Simulation summary

At the DFT-HSE06 level, F on O's site next to Lu on Hf's site in monoclinic HfO2 (space group P21/c) (charge -1, spin 1/2, on the O site with 3 Hf at a mean 2.08 Å, about C1 symmetry, nucleus: Hf with 6 O at 2.07 to 2.28 Å and 1 F at 2.16 Å, with the most spin) (remark: hardly checked against measurements for such a metal; the orbital term is left out, and may be large; the isotropic part lacks core polarization) shows a principal ¹⁷⁷Hf hyperfine value (smallest in size) of 3.14 MHz, a principal ¹⁷⁷Hf hyperfine value (middle in size) of -15.2 MHz and a principal ¹⁷⁷Hf hyperfine value (largest in size) of -22.6 MHz.